With DFT (r2SCAN), we obtain for Ti3SnO8 (space group C2/m) a ⟨dNN⟩ (Ti site, 6-fold coordination) of 1.969 Å.

With DFT (PBEsol), we obtain for Hf5TiN6 (space group P2/m) a ⟨dNN⟩ (Ti site, 6-fold coordination) of 2.202 Å.

With DFT (PBEsol), we obtain for Li2TiO3 (space group C2/c) a ⟨dNN⟩ (Ti site, 6-fold coordination) of 1.965 Å.

With PBE+D3(BJ), we obtain for W3TiS2Se6 (space group Pm) a ⟨dNN⟩ (Ti site, 6-fold coordination) of 2.487 Å.

Calculations on TiNb7N8 (space group P2/m) with DFT (PBEsol) yield a ⟨dNN⟩ (Ti site, 6-fold coordination) of 2.124 Å.

With rVV10, we obtain for TiPdS4 (space group P2/m) a ⟨dNN⟩ (Ti site, 6-fold coordination) of 2.454 Å.

With rev-vdW-DF2, we obtain for W2Ti2SeSTe6 (space group Pm) a ⟨dNN⟩ (Ti site, 6-fold coordination) of 2.711 Å.

Calculations on TiMo5N6 (space group C2/m) with DFT (PBEsol) yield a ⟨dNN⟩ (Ti site, 6-fold coordination) of 2.117 Å.

Calculations on VTi2S2Se4 (space group C2/m) with PBE+D3(BJ) yield a ⟨dNN⟩ (Ti site, 6-fold coordination) of 2.507 Å.

Calculations on Ti3GeO8 (space group P2/m) with DFT (PBE) yield a ⟨dNN⟩ (Ti site, 6-fold coordination) of 1.971 Å.

Calculations on Ti3SiO8 (space group C2/m) with DFT (PBEsol) yield a ⟨dNN⟩ (Ti site, 6-fold coordination) of 1.951 Å.

With rVV10, we obtain for TiPt3S4Se4 (space group P2/m) a ⟨dNN⟩ (Ti site, 6-fold coordination) of 2.593 Å.

With DFT (PBE), we obtain for Sr2TiSnO6 (space group C2/m) a ⟨dNN⟩ (Ti site, 6-fold coordination) of 1.979 Å.

With PBE+D3(BJ), we obtain for Ti2SSe2Te (space group Cm) a ⟨dNN⟩ (Ti site, 6-fold coordination) of 2.561 Å.

With rev-vdW-DF2, we obtain for TiPtS4 (space group P2/m) a ⟨dNN⟩ (Ti site, 6-fold coordination) of 2.438 Å.

Calculations on Hf2Ti3SiCN3 (space group Imm2) with DFT (PBEsol) (remark: doubtful: the cells may differ in a second way, such as a distortion that only some of them made, so their differences needn't come from the stated change) yield a ⟨dNN⟩ (Ti site, 6-fold coordination) of 2.324 Å.

With PBE+D3(BJ), we obtain for TiPtSe4 (space group P2/m) a ⟨dNN⟩ (Ti site, 6-fold coordination) of 2.559 Å.

With DFT (r2SCAN), we obtain for ordered Hf0.5Ti0.5C (space group Cm) a ⟨dNN⟩ (Ti site, 6-fold coordination) of 2.232 Å.

Calculations on TiW5N6 (space group C2/m) with DFT (PBEsol) yield a ⟨dNN⟩ (Ti site, 6-fold coordination) of 2.093 Å.

Calculations on Ti4SSe4Te3 (space group Pm) with rVV10 yield a ⟨dNN⟩ (Ti site, 6-fold coordination) of 2.669 Å.

Calculations on Ti2ZrN3 (space group P2/m) with DFT (r2SCAN) yield a ⟨dNN⟩ (Ti site, 6-fold coordination) of 2.172 Å.

Calculations on CsRbTiBr3I3 (space group C2) with DFT (PBEsol) yield a ⟨dNN⟩ (Ti site, 6-fold coordination) of 2.624 Å.

Calculations on TiMo3N4 (space group P2/m) with DFT (PBE) yield a ⟨dNN⟩ (Ti site, 6-fold coordination) of 2.149 Å.

With DFT (PBE), we obtain for Ta2TiCN2 (space group Pm) a ⟨dNN⟩ (Ti site, 6-fold coordination) of 2.161 Å.

With DFT (PBE), we obtain for HfTi3O8 (space group C2/m) a ⟨dNN⟩ (Ti site, 6-fold coordination) of 1.984 Å.

Calculations on TiPtS2Se2 (space group Pm) with PBE+D3(BJ) yield a ⟨dNN⟩ (Ti site, 6-fold coordination) of 2.494 Å.